Simulation summary

- α-cristobalite SiO2(101) with 4.9 single silanols per nm², reaction O-GaEt2* + O3 → O-GaEt(CH2CH2-OOOH)* (oxidant's insertion; following O-H* + GaEt3 → O-GaEt2* + C2H6; the grafted Ga is bonded to one O and one OH of the surface), 1.63 nm² cell: transition-state theory on HSE06-D3(BJ)//r2SCAN+rVV10 (remark: not checked against measurements; a higher saddle may lie on the way; a lower path may exist; one determinant describes ozone poorly) common logarithm of the barrier-crossing frequency per free site, in s⁻¹, from the gas at 1 Torr and 200 °C 1.7, common logarithm of the barrier-crossing frequency per free site, in s⁻¹, from the gas at 1 Torr and 300 °C 1.8, common logarithm of the barrier-crossing frequency per free site, in s⁻¹, from the gas at 1 Torr and 400 °C 1.8
- ScAl7N8 [#8], silver-for-aluminum substitution, an ordered alloy, on the 2a site with 4 N neighbours at a mean 1.91 Å: r2SCAN with HSE06 band edges (remark: the carriers may be the host's own; a charge may not be stable) highest stable charge state 2 e